First-principles data

Si hopping along Si⁰-Si³⁺-O at a Si(110)/SiO2 interface, model D (entry 1: Si-Si 2.29 Å, Si-O-Si 115°) at -0.1% strain by HSE06 (CP2K, on relaxed structures) => migration barrier 0.51 eV